First-principles data

Compound & System & Method & Remark & Core-level Zn 2p3/2 binding energy (from the vacuum level of the adsorbate-free surface, calibrated to one measured line) [eV] \\
\hline
bare amorphous InGaZnO4 & surface Zn atom (bonded to 3 O, and to Cl of the adsorbate; 2.7 Å below the adsorbate-free surface's top heavy atom) beside intact adsorbed BCl3, coverage 0.86 per nm² & PBEsol ΔSCF on r2SCAN+rVV10 geometries & its lab check passed, but had no case like this; one small patch, and a learned potential made the glass; partly dissociated, with a bond stretched by over 18%; its calibration, in a metal, may not carry over; at best metastable, as a reacted form is lower & 1027.24 \\
hydroxylated wurtzite ZnO(0001), with 5.6 bridging OH per nm² & surface Zn atom (bonded to 4 O; 1.2 Å below the adsorbate-free surface's top heavy atom; one of 4 alike) beside reacted SiMe3Cl (split into C3H9Si (on O) and Cl (on Zn)), coverage 0.92 per nm² & HSE06 ΔSCF on r2SCAN+rVV10 geometries & its lab check passed, but had no case like this; the slab has an unscreened polarization field; the slab's own field lowers the top's lines by roughly 0.2 eV against the substrate's; its calibration, in a metal, may not carry over; other products may be lower & 1024.53 \\